DFT results

We ran r2SCAN on LaNb2Ge2 [I4/mmm] and found that its average interband ε₂ between 800 and 2500 nm is 21.
We ran r2SCAN on MgNb2Co2 [P4/mbm] and found that its average interband ε₂ between 800 and 2500 nm is 39.
When Ca5Ge5Si2 [C2/m] is calculated with r2SCAN, the average interband ε₂ between 800 and 2500 nm is 19.
When V4AlC3 MAX phase is calculated with r2SCAN, the average interband ε₂ between 800 and 2500 nm is 32.
We ran r²SCAN+rVV10 on Y4SnTe2S [Imma] and found that its average interband ε₂ between 800 and 2500 nm is 10.
We ran r2SCAN on La3Ir4Zn4 [Immm] and found that its average interband ε₂ between 800 and 2500 nm is 42.
We ran r2SCAN on La2Ni3Ir [R-3m] and found that its average interband ε₂ between 800 and 2500 nm is 43.
When Y3ZnAl3Ge2 [P-62m] is calculated with r2SCAN, the average interband ε₂ between 800 and 2500 nm is 25.